First-principles data

Compound & Symmetry & Functional & Remark & Result \\
\hline
orthorhombic K$_{4}$Ag$_{2}$SbBi & #38 & r²SCAN & - & hole effective mass (harmonic mean over directions) 1.410 m_e; modulus of rigidity (Hill average) 9.30 GPa; polycrystalline Young's modulus (Hill) 23.91 GPa; Poisson's ratio (Voigt–Reuss–Hill average) 0.285; longitudinal sound speed in the polycrystalline material 2.726 km/s; S-wave velocity of the polycrystalline material 1.494 km/s \\
BeCdHg3S5 & P1 & r²SCAN & - & hole effective mass (harmonic mean over directions) 0.299 m_e; alloy formation enthalpy from the I$\bar{4}$ parent compounds BeCd$_{4}$S$_{5}$ and BeHg$_{4}$S$_{5}$ 0.228 meV atom⁻¹ \\
monoclinic NaAgF$_{2}$ & #12 & r2SCAN+D4 & doubtful & hole effective mass (harmonic mean over directions) 1.420 m_e \\
monoclinic SrCuTaS$_{4}$ & #11 & r2SCAN+D3(BJ)-ATM+SOC & doubtful & hole effective mass (harmonic mean over directions) 2.441 m_e \\
rhombohedral Li$_{4}$BaAs$_{2}$ & #166 & mBEEF & - & hole effective mass (harmonic mean over directions) 0.467 m_e \\
monoclinic Zn$_{2}$Ge$_{3}$O$_{8}$ & #12 & GGA-PBEsol & doubtful & hole effective mass (harmonic mean over directions) 1.587 m_e \\
monoclinic Na$_{9}$Ag$_{3}$Sb$_{4}$O$_{16}$ & #3 & HSE & - & hole effective mass (harmonic mean over directions) 2.085 m_e \\
orthorhombic SrCa$_{3}$Se$_{4}$ & #74 & LDA & - & hole effective mass (harmonic mean over directions) 0.378 m_e \\
triclinic Lu$_{6}$In$_{2}$S$_{11}$O & #1 & GGA-PBEsol & - & hole effective mass (harmonic mean over directions) 1.804 m_e; alloy formation enthalpy from the R$\bar{3}$ parent compounds Lu$_{3}$InO$_{6}$ and Lu$_{3}$InS$_{6}$ 30.99 meV atom⁻¹ \\
orthorhombic Pb$_{2}$GeO$_{4}$ (lead orthogermanate) & #70 & r²SCAN & - & hole effective mass (harmonic mean over directions) 0.988 m_e; highest Γ-point phonon frequency of the simulation cell 735.9 cm-1 \\
rhombohedral KNaSr$_{2}$Br$_{6}$ & #146 & LDA & - & hole effective mass (harmonic mean over directions) 1.019 m_e \\
tetragonal CsKHgTe & #93 & GGA-PBEsol & - & hole effective mass (harmonic mean over directions) 0.616 m_e \\
orthorhombic BiNbO$_{4}$ (bismuth niobate) & #36 & r²SCAN & - & hole effective mass (harmonic mean over directions) 1.501 m_e \\
KLiAgVO4 & I-4 & optB88-vdW & doubtful & hole effective mass (harmonic mean over directions) 4.891 m_e \\
monoclinic CdGa$_{2}$GeO$_{6}$ & #15 & PBEsol+D3(BJ) & doubtful & hole effective mass (harmonic mean over directions) 6.300 m_e \\
monoclinic Ga$_{2}$AlB$_{2}$P$_{5}$ & #8 & GGA-PBEsol & - & hole effective mass (harmonic mean over directions) 0.283 m_e; median of the energy distribution of optical transitions 4.691 eV; alloy formation enthalpy from the Cm parent compounds Ga$_{2}$Al$_{3}$P$_{5}$ and Ga$_{2}$B$_{3}$P$_{5}$ 50.54 meV atom⁻¹ \\